crystal	system	functional	remark	binding energy (positive if bound) relative to interstitial F 8.1 Å into the Si (Fermi level at the VBM of Si) [eV]	binding energy (positive if bound) relative to interstitial F 8.1 Å into the Si (Fermi level at mid-gap of Si) [eV]	binding energy (positive if bound) relative to interstitial F 8.1 Å into the Si (Fermi level at the CBM of Si) [eV]
O vacancy with added F near the interface of SiO2 on the (001) surface of Si (model 3)	0.3 Å into the Si from interface 1	HSE	one site in one model; not checked against measurements	1.86	1.86	1.75